First-principles data

formula & symmetry & measured & method & heat of formation [eV per atom] \\
\hline
Bi$_2$O$_6$Sr & P-31m & - & r²SCAN+rVV10 & -1.55 \\
BaSi2-type strontium digermanide & - & - & r²SCAN+rVV10 & -0.57 \\
Mg$_2$Sc$_2$Zn & I4/mmm & - & r²SCAN+rVV10 & -0.17 \\
SRO & Pnma & - & DFT-r2SCAN & -2.05 \\
GaInSe$_3$ & P6$_1$ & - & r²SCAN+rVV10 & -0.69 \\
InNi$_2$Sc & Fm-3m & - & DFT-r2SCAN & -0.45 \\
Mn$_5$PdS$_8$ & C2/m & - & r²SCANh & -0.86 \\
AsAu$_2$CuO$_4$ & P1 & - & DFT-HSE06 & -0.48 \\
LaRh$_3$Zn$_2$ & P6/mmm & - & DFT-r2SCAN & -0.59 \\
BiBO3 & P21/c & - & r²SCAN+rVV10 & -2.03 \\
CrCuO$_6$Sb & P4$_2$nm & - & r²SCAN+U & -1.48 \\
Ca$_2$CuN$_2$Ni & Pmmm & - & DFT-r2SCAN & -0.71 \\
AgAlPd$_2$ & P4/mmm & - & DFT-r2SCAN & -0.62 \\
Sr2Ni(SeO3)3 & P-1 & - & r²SCAN+U & -1.80 \\
Hg$_2$PmTe & Cmcm & - & r²SCAN+rVV10 & -0.92 \\
In4Se & I4/m & - & r²SCAN+rVV10 & -0.15 \\
BaSe$_4$Y$_2$ & Pnma & - & r²SCAN+rVV10 & -2.32 \\
A7 phosphorus & - & P (red): formation enthalpy = -17.6 kJ/mol (298.15 K) & r²SCAN+rVV10 & 0.05 \\
AsTe & Fm-3m & - & r²SCAN+rVV10 & 0.12 \\
SrNi2Si2N & I4/mmm & - & DFT-r2SCAN & -0.82 \\
Ba$_4$O$_{10}$Zr$_3$ & I4/mmm & - & DFT-r2SCAN & -3.51 \\
BeSnP2 & I-42d & - & DFT-r2SCAN & -0.30 \\
Pd4Cu5Al & P-1 & - & DFT-r2SCAN & -0.31 \\
NbOZr$_3$ & Pm-3m & - & DFT-r2SCAN & -1.12 \\